The (11-20) surface plane of ordered Rb0.5K2.5P (P3m1) (slab thickness = 11.3 Å) was studied in HSE06 hybrid DFT, where its E_vac − E_VBM equals 2.40 eV. The (100) surface plane of ScB4 (P4/mbm) (slab thickness = 10.4 Å) was studied in DFT (PBEsol), where its calculated electronic band gap equals 0.00 eV. Within SOGGA, Cr substituting for Pt in fluorite-type PtAl2 (Fm-3m) (1 in 8) (remark: doubtful: it includes the strain energy of another functional's geometry) is found to have an energy of substitution of 4.59 eV. Within DFT-LDA, the (010) surface of monoclinic ScOF (P21/c) (7.7 Å film) is found to have a conduction band minimum below the vacuum level of 1.29 eV. Within DFT-LDA, germanium substituting for carbon in Nb2GaC MAX phase (P6_3/mmc) (1-in-8 replacement) (remark: doubtful: it includes the strain energy of another functional's geometry) is found to have an energy of substitution of 4.02 eV. Within rVV10, Mo3Se3STe2 (Cm) (remark: doubtful) is found to have an effective mass of electrons of 0.70 m_0. Within DFT (PBEsol), MgGa2SnN4 (Pmm2) is found to have an effective mass of electrons of 0.11 m_0. TiTa6W (Pm-3) was studied in HSE06 hybrid DFT, where its D(E) averaged from about 0.4 eV below to about 0.4 eV above EF equals 0.638 states/eV per atom. Arsenic substituting for phosphorus (site 1 of 3) in W2P3 (C2/m) (1-in-18 replacement) was studied in SOGGA11 (remark: doubtful: it includes the strain energy of another functional's geometry), where its energy of substitution equals 0.65 eV. The (010) surface plane of Mg2CdS3 (Fdd2) (slab thickness = 6.0 Å) was studied in HLE17, where its conduction band minimum below the vacuum level equals 3.92 eV. Within r2SCAN+D3(BJ), carbon substituting for gallium in 2H-GaS (x_C = 25%) is found to have a length of lattice vector a of 3.559 angstrom, a c-axis lattice parameter of 14.64 angstrom, an average distance from the impurity site to the 4 nearest atoms of 2.197 angstrom and a lattice volume change on a per-atom basis of -6.298 %. A (11-20)-cut slab of Ca2AgAuAs2 (ca. 9 Å thick, outermost silver exchanged for copper) was studied in HSE06 hybrid DFT, where its calculated smallest valence-to-conduction band gap at the same k-point equals 1.129 eV. The (100) surface plane of RhAsTe (Pca2_1) (slab thickness = 9.2 Å) was studied in r2SCAN meta-GGA, where its conduction band minimum below the vacuum level equals 4.82 eV. Within DFT-LDA, the (010) surface plane of SnGeSeTe (R3m) (slab thickness = 10.4 Å) is found to have an E_vac − E_VBM of 4.74 eV. Within DFT (PBEsol), the (110) surface of Ti4TaRu5 (P4/mmm) (8.7 Å film) is found to have a D(E) averaged from about 0.2 eV below to about 0.2 eV above EF of 0.715 states/eV per atom. The (100) surface of Rb2KOCl (Cmcm) (4.1 Å film) was studied in DFT (PBEsol), where its conduction band minimum below the vacuum level equals 0.98 eV. The (110) surface plane of FeSi (Pm-3m) (slab thickness = 9.7 Å) was studied in r2SCAN+rVV10, where its D(E) averaged from about 0.2 eV below to about 0.2 eV above EF equals 0.362 states/eV per atom. The (100) surface plane of Au2Zn3 (Fdd2) (slab thickness = 4.6 Å) was studied in SG4, where its D(E) averaged from about 0.2 eV below to about 0.2 eV above EF equals 0.378 states/eV per atom. Within DFT (PBEsol), a (001)-cut slab of HfZr2Rh3 (approximately 15 Å thick, indexed in the ordered unit cell, with Ni on the outermost Rh sites) is found to have a ⟨dNN⟩ of 2.660 angstrom, a thickness t measured between outermost atomic centres of 12.21 angstrom and a nearest-neighbour distance from a substitution site to the rest of the slab of 2.576 angstrom. Sr2IrNiGa4 (Pm) was studied in PET-OMat-S (machine-learned potential), where its volume equals 21.1 A^3/atom. Within HISS, the (100) surface of In2AsSb (P4/nmm) (5.7 Å film) (remark: doubtful: it includes the strain energy of another functional's geometry) is found to have a surface energy per unit area of 0.28 J/m^2. Cadmium substituting for indium (site 1 of 2) in Ag2In (P-62m) (x_Cd = 16.7%) was studied in SCAN (remark: doubtful: the k-mesh, or the interpolation on it, may be too coarse), where its D(E) averaged from about 0.4 eV below to about 0.4 eV above EF equals 0.223 states/eV per atom. A (001)-cut slab of Ni3GeSi2 (~8 Å thick ({101} of the parent tetragonal lattice)) was studied in r2SCAN meta-GGA, where its work function equals 4.65 eV. Within DFT (PBEsol), the (100) surface plane of LaVNiP2 (I-4m2) (slab thickness = 7.6 Å) is found to have a surface energy per unit area of 1.47 J/m^2.